{"compound": "gas-phase reaction Al(N(CH3)2)2(dmap) → Al(CH3N(CH3)CH2CH(CH2)O)(N(CH3)2) + HN(CH3)2", "system": "dmap: 1-dimethylamino-2-propoxide", "method": "ωB97M-V//PBE0-D3(BJ)", "remark": "not checked against measurements", "enthalpy change for the reaction at 298 K [kJ/mol]": 205.0}
{"compound": "vapor-phase oxidative addition (OA) step W(CO)5 + SiH4 → WH(SiH3)(CO)5", "method": "PBE0-D3(BJ)//ωB97X-D3(BJ)", "remark": "the same calculation in ωB97M-V missed its lab check on transition metals' reaction enthalpies; the bond is only partly broken in the product", "molar reaction enthalpy ΔrH at T = 298 K [kJ/mol]": -89.9}
{"compound": "vapor-phase ligand metathesis of MoO2Br2 with SiH2Cl2 giving MoO2BrCl and SiH2BrCl", "method": "CCSD(T)//ωB97X-D3(BJ)", "remark": "not checked against measurements", "molar reaction enthalpy ΔrH at T = 298 K [kJ/mol]": 12.2}
{"compound": "the gas-phase abstraction VCl4 + H → VCl3 + HCl", "method": "r2SCAN-D4//ωB97X-D3(BJ)", "remark": "the same calculation in ωB97M-V missed its lab check on transition metals' reaction enthalpies", "molar reaction enthalpy ΔrH at T = 298 K [kJ/mol]": -95.2}
{"compound": "gas-phase reaction cyclo[CH(CH(CH3)2)CH2CH2CH(CH3)CH2CH2] → cyclo[CH(CH3)CH2CH2CHCH2CH2] + CH3CHCH3", "method": "optB88-vdW//PBE0-D3(BJ)", "remark": "not checked against measurements", "enthalpy change for the reaction at 298 K [kJ/mol]": 321.7}
{"compound": "vapor-phase ligand metathesis of MoF6 with AlI3 giving MoF5I and AlFI2", "method": "r2SCAN-D4//ωB97X-D3(BJ)", "remark": "not checked against measurements", "molar reaction enthalpy ΔrH at T = 298 K [kJ/mol]": 0.6}
{"compound": "gas-phase oxidative addition RhCp + SiH2Cl2 → Rh(SiH2Cl)CpCl", "method": "CCSD(T)//ωB97X-D3(BJ)", "remark": "the same calculation in ωB97M-V missed its lab check on transition metals' reaction enthalpies", "molar reaction enthalpy ΔrH at T = 298 K [kJ/mol]": -184.8}
{"compound": "gas-phase reaction NHNH → H2 + N2", "method": "CCSD(T)//PBE0-D3(BJ)", "remark": "not checked against measurements", "enthalpy change for the reaction at 298 K [kJ/mol]": -200.3}
{"compound": "gas-phase reaction Rh(CH2CHCH2)3 + HCOOH → Rh(CH2CHCH2)2(HCOO) + CH3CHCH2", "method": "ωB97M-V//ωB97X-D3(BJ)", "remark": "this method missed its lab check on transition metals' reaction enthalpies", "molar reaction enthalpy ΔrH at T = 298 K [kJ/mol]": -44.5, "Gibbs free energy of reaction at 100 °C and 1 bar [kJ/mol]": -48.4, "Gibbs free energy of reaction at 200 °C and 1 bar [kJ/mol]": -49.2, "Gibbs free energy of reaction at 300 °C and 1 bar [kJ/mol]": -50.0, "Gibbs free energy of reaction at 400 °C and 1 bar [kJ/mol]": -50.7}
{"compound": "the gas-phase reaction Rh(acac)(cod) → Rh(acac) + cod", "system": "acac: acetylacetonate, cod: 1,5-cyclooctadiene", "method": "RPBE//PBE0-D3(BJ)", "remark": "not checked against measurements; a ground state's spin is unsure", "enthalpy change for the reaction at 298 K [kJ/mol]": 300.4}
{"compound": "the gas-phase reaction Al(CH3CH(CH2)CH3)2(MeCp) → Al(CH3CH(CH2)CH3)(CH3CHCH2)(MeCp) + CH3", "method": "PBE0-D3(BJ)", "remark": "not checked against measurements", "enthalpy change for the reaction at 298 K [kJ/mol]": 320.0, "entropy of reaction at 298 K and 1 bar [J/(mol K)]": 171}
{"compound": "the gas-phase reaction Br2 → 2 Br", "method": "ωB97M-V//PBE0-D3(BJ)", "remark": "not checked against measurements", "enthalpy change for the reaction at 298 K [kJ/mol]": 173.9}
{"compound": "gas-phase reaction Sc(acac)3 → Sc(acac)2(CH3) + CH3C(O)CHCO", "system": "acac: acetylacetonate", "method": "optB88-vdW//PBE0-D3(BJ)", "remark": "not checked against measurements", "enthalpy change for the reaction at 298 K [kJ/mol]": 339.0}
{"compound": "gas-phase reaction Al(dmap)(CH3)2 → Al(CH3N(CH2)CH2CH(CH3)O)(CH3) + CH4", "system": "dmap: 1-dimethylamino-2-propoxide", "method": "ωB97M(2)//PBE0-D3(BJ)", "remark": "not checked against measurements", "enthalpy change for the reaction at 298 K [kJ/mol]": 101.7}
{"compound": "gas-phase reaction Al(CH3CH(CH3)O)(CH3)2 + SiH(NH2)3 → AlH(CH3)2 + Si(NH2)3(OCH(CH3)2)", "system": "second reactant: a molecular model of a hydride on nitride; surface modeled: silicon nitride", "method": "PW6B95-D3(BJ)//ωB97X-D3(BJ)", "remark": "not checked against measurements", "molar reaction enthalpy ΔrH at T = 298 K [kJ/mol]": 23.1}
{"compound": "the gas-phase reaction WO2F2 → WOF2 + O", "method": "r2SCAN-D4//PBE0-D3(BJ)", "remark": "not checked against measurements", "enthalpy change for the reaction at 298 K [kJ/mol]": 710.1}
{"compound": "vapor-phase ligand metathesis of WOF4 with Si2H6 giving WH(O)F3 and SiH3SiH2F", "method": "r2SCAN-D4//ωB97X-D3(BJ)", "remark": "not checked against measurements", "molar reaction enthalpy ΔrH at T = 298 K [kJ/mol]": 29.8}
{"compound": "the gas-phase oxidative addition Ru(C2H5)Cp(CO) + CH3CH2I → Ru(C2H5)2CpI(CO)", "method": "PBE0-D3(BJ)//ωB97X-D3(BJ)", "remark": "the same calculation in ωB97M-V missed its lab check on transition metals' reaction enthalpies", "molar reaction enthalpy ΔrH at T = 298 K [kJ/mol]": -38.8}
{"compound": "gas-phase abstraction from MoBr4 by atomic hydrogen to form MoBr3 and HBr", "method": "CCSD(T)//ωB97X-D3(BJ)", "remark": "the same calculation in ωB97M-V missed its lab check on transition metals' reaction enthalpies", "molar reaction enthalpy ΔrH at T = 298 K [kJ/mol]": -91.2}
{"compound": "gas-phase reaction Zn(acac)2 + NH3 → Zn(NH2)(acac) + Hacac", "system": "acac: acetylacetonato", "method": "r2SCAN-D4//PBE0-D3(BJ)", "remark": "not checked against measurements", "ΔH(298 K) of reaction [kJ/mol]": 112.8}
{"compound": "gas-phase reaction SiI3CH3 → CH3 + SiI3", "method": "optB88-vdW//PBE0-D3(BJ)", "remark": "not checked against measurements", "enthalpy change for the reaction at 298 K [kJ/mol]": 321.9}
{"compound": "the gas-phase reaction Ru(C2H5)Cp(CO)2 → Ru(C2H5)Cp(CO) + CO", "method": "r2SCAN+rVV10//PBE0-D3(BJ)", "remark": "the same calculation in ωB97M-V missed its lab check", "enthalpy change for the reaction at 298 K [kJ/mol]": 174.9}
{"compound": "gas-phase reaction GaCl2(NHEt) → GaHCl2 + HN=CHMe", "method": "CCSD(T)//PBE0-D3(BJ)", "remark": "not checked against measurements", "ΔH(298 K) of reaction [kJ/mol]": 127.6}
{"compound": "gas-phase reaction AlBr3 + HF → AlFBr2 + HBr", "method": "ωB97M-V//PBE0-D3(BJ)", "ΔH(298 K) of reaction [kJ/mol]": -24.4, "reaction Gibbs energy, ΔrG, at T = 298 K and p = 1 bar [kJ/mol]": -28, "reaction Gibbs energy, ΔrG, at T = 500 K and p = 1 bar [kJ/mol]": -31, "reaction Gibbs energy, ΔrG, at T = 700 K and p = 1 bar [kJ/mol]": -35}